Calculated properties

La3In3Ga in P-1, neutral N interstitial, 28-atom cell, from the pure elements by r²SCAN+rVV10 -> E_form -1.88 eV
Ca2Ni4InSi3 in P-4m2, neutral Si-on-Ni antisite (site 3 of 3), 30-atom cell by DFT-r2SCAN -> density of states N(E) averaged over approximately EF ± 0.4 eV 0.502 states/eV per atom
tetragonal Ba8Au5Ag in I-4, neutral silver on the gold site (site 1 of 2), 28-site supercell, all Δμ = 0 relative to the elemental phases by DFT-r2SCAN -> E_form 1.19 eV
monoclinic Na2Li3SbO5 in Cm by N12 -> atomic volume 11.0 Å^3/atom
tetragonal Sc2Zn (100) surface in I4/mmm, 4.9 Å thick by HISS (remark: doubtful: it includes the strain energy of another functional's geometry) -> γ_surf 1.43 J m⁻²
monoclinic PtPd5 in C2/m by DFT-PBEsol -> density of states N(E) averaged over approximately EF ± 0.4 eV 1.688 states/eV per atom
tetragonal Sr2Sb2Te (101) surface in I4/mmm, 4.2 Å thick by HISS -> electron affinity χ 2.62 eV
Bi2Sb2S3Te3, neutral sulfur vacancy (next to 1 Bi and 2 Sb) in a sheet, 20-atom supercell by DFT-PBEsol -> calculated largest energy gap near the Fermi level 0.339 eV, calculated energy gap between occupied and unoccupied states 0.321 eV
tetragonal LaRu2AlInB in P4mm by AM05 -> density of states N(E) averaged over approximately EF ± 0.4 eV 0.411 states/eV per atom
hexagonal Ca3PtAl3Sn2 (10-10) surface in P-62m, 18.8 Å thick by DFT-PBEsol -> density of states N(E) averaged over approximately EF ± 0.2 eV 0.482 states/eV per atom
monoclinic Mg3RhAg in C2/c, lithium atom occupying a magnesium lattice site (next to 2 Ag, 9 Mg and 3 Rh), 1 in every 18 substituted by PET-OMat-S (machine-learned potential) -> energy of substitution 0.20 eV
monoclinic PtGeS2Se in C2/m, phosphorus atom occupying a sulfur lattice site (2-fold site), 5% P doping by Hartree-Fock -> total spin magnetic moment of the cell 1 μB, largest on-site spin moment 0.421 μB
RuNi5 in Pmmn, (010) surface, 15.0 Å film by HISS -> density of states N(E) averaged over approximately EF ± 0.2 eV 0.255 states/eV per atom, near-EF spin polarization -32.84 %, largest on-site spin moment 1.974 μB
Hf2Nb2CN3 in P2/m, neutral N-on-C antisite, 32-atom cell by r²SCAN+SOC -> density of states N(E) averaged over approximately EF ± 0.4 eV 0.376 states/eV per atom
Sc6PtTe2 in P-62m, (10-10) surface, 6.7 Å film by DFT-HSE06 -> calculated bandgap 0.00 eV
monoclinic Y2TiMnGa2B in Cm by TASK -> density of states N(E) averaged over approximately EF ± 0.4 eV 0.478 states/eV per atom, near-EF spin polarization 3.47 %, largest on-site spin moment 3.707 μB
tetragonal CdHgZn2S4 in I-4, neutral cadmium vacancy, 32-atom supercell by DFT-r2SCAN -> average outward movement of the atoms coordinating the defect site -0.062 Å, maximum host-atom displacement Δr_max 0.166 Å
tetragonal BaCa (100) surface in P4/nmm, 14.0 Å thick by HSE12s (remark: doubtful: it includes the strain energy of another functional's geometry) -> γ_surf 0.38 J m⁻²
hexagonal Y5Si3 in P63/mcm, cobalt atom occupying a silicon lattice site, 1 in every 12 substituted by DFT-r2SCAN -> a-axis lattice constant 8.422 Å, lattice parameter c 6.400 Å, average of the 11 shortest interatomic distances from the doping site 3.149 Å, volumetric strain based on volume per atom -0.486 %
triclinic K4InGa3S8 in P1 by DFT-r2SCAN -> average distance between Ga and its 4 nearest neighbours 2.295 Å
wurtz-stannite Cu2HgSiS4, manganese atom occupying a mercury lattice site, 1 in every 4 substituted by DFT-r2SCAN -> total spin magnetic moment of the cell 5 μB, largest on-site spin moment 4.345 μB
Hf2TiAl3 in P63/mmc, (10-10) surface, 4.6 Å film by r²SCAN+SOC (remark: doubtful: it includes the strain energy of another functional's geometry) -> γ_surf 1.79 J m⁻²
ZrIr7 in Fm-3m, neutral Ir vacancy (next to 10 Ir and 2 Zr), 32-atom cell, Ir-rich by DFT-HSE06 (remark: doubtful: it includes the strain energy of another functional's geometry) -> E_form 2.54 eV
tetragonal Cd2Zn3Se5 (100) surface in I-4m2, 6.1 Å thick by DFT (LDA) -> IP 5.66 eV